At the DFT (r2SCAN) level, Ru at the coherent interface of Rh(111) with Ru(0001) (substituting for Rh 1.1 Å from the interface plane, one solute atom per 0.75 nm², matched at 1:1 surface cells, rotated by 0°, Ru strained by -0.6% and -0.6%) (remark: not checked against measurements; an idealized interface, with no sites tried inside the Ru) shows a segregation energy from a substitutional site in bulk Rh (negative if bound) of 0.01 eV.
According to DFT (r2SCAN), Zr in the symmetric tilt Σ3(111)/[1$\bar{1}$0] GB of fcc Rh (substituting for Rh 2.2 Å from the boundary plane, one solute atom per 0.75 nm²) (remark: this method missed its lab check) has a segregation energy from a substitutional site in bulk Rh (negative if bound) of -0.10 eV.
At the DFT (r2SCAN) level, interfacial W at coincident Rh(111)/Ti(0001) (one solute atom per 1.00 nm², matched at 16:13 surface cells, rotated by 13.9°, Ti strained by 1.6% and 1.6%) (remark: not checked against measurements; an idealized interface, with no sites tried inside the Ti) shows a segregation energy from a substitutional site in bulk Rh (negative if bound) (most stable site) of 0.29 eV.